According to HISS + transition-state theory with r2SCAN prefactors, (O$_2$)_i in a-Ga$_2$O$_3$ (mean over sites beside voids) (remark: a learned potential made the glass; not checked against measurements; only 4 of 8 sites gave a value; it may sooner change its charge at most sites; a lower hop is often missed; one hop doesn't show how mobile it is) has a log10 of the lowest-barrier hop's rate per second (charge 0, O2 moves to another place, at 100 °C) of -27.9, a log10 of the lowest-barrier hop's rate per second (charge 0, O2 moves to another place, at 250 °C) of -16.4 and a log10 of the lowest-barrier hop's rate per second (charge 0, O2 moves to another place, at 400 °C) of -10.1.
At the HSE06 + transition-state theory with r2SCAN prefactors level, O_i defect in amorphous In-Ga-Zn oxide, cation ratio In:Ga:Zn = 3:2:1 (mean over sites) (remark: a learned potential made the glass; not checked against measurements; it may sooner change its charge at some sites; a lower hop is often missed) shows a log10 of the lowest-barrier hop's rate per second (charge -2, the spare oxide ion moves on, at 100 °C) of 2.1, a log10 of the lowest-barrier hop's rate per second (charge -2, the spare oxide ion moves on, at 250 °C) of 5.2 and a log10 of the lowest-barrier hop's rate per second (charge -2, the spare oxide ion moves on, at 400 °C) of 6.9.
According to DD-PBE0 + transition-state theory with r2SCAN prefactors, oxygen vacancy (V_O) in amorphous indium gallium zinc oxide with In:Ga:Zn = 5:1:6 (mean over sites) (remark: a learned potential made the glass; not checked against measurements; only 12 of 28 sites gave a value; in r2SCAN it would probably ionise first at most sites; a larger cell would probably lower r2SCAN's barrier at most sites) has a log10 of the lowest-barrier hop's rate per second (charge 0, the vacancy moves, at 100 °C) of -12.0, a log10 of the lowest-barrier hop's rate per second (charge 0, the vacancy moves, at 250 °C) of -4.6 and a log10 of the lowest-barrier hop's rate per second (charge 0, the vacancy moves, at 400 °C) of -0.5.
According to HISS + transition-state theory with r2SCAN prefactors, interstitial F in amorphous In-Ga-Zn oxide (In:Ga:Zn = 1:1:4) (mean over sites) (remark: a learned potential made the glass; not checked against measurements; a lower hop is often missed; one hop doesn't show how mobile it is) has a log10 of the lowest-barrier hop's rate per second (charge -1, F moves to another place, at 100 °C) of 1.3, a log10 of the lowest-barrier hop's rate per second (charge -1, F moves to another place, at 250 °C) of 4.5 and a log10 of the lowest-barrier hop's rate per second (charge -1, F moves to another place, at 400 °C) of 6.3.
According to r2SCAN + transition-state theory, H_i defect in amorphous In-Ga-Zn oxide, cation ratio In:Ga:Zn = 3:1:1 (mean over sites) (remark: a learned potential made the glass; not checked against measurements; in r2SCAN it would probably ionise first at some sites; leaves out hops that are too fast for the theory, which lowers the mean) has a log10 of the lowest-barrier hop's rate per second (charge -1, H moves among the metals, at 250 °C) of 6.0 and a log10 of the lowest-barrier hop's rate per second (charge -1, H moves among the metals, at 400 °C) of 7.6.